Simulation summary

## cubic indium bismuthide (InBi) (space group F-43m)
PBEsol results
energy per atom referenced to the Immm structure: 48.02 meV/atom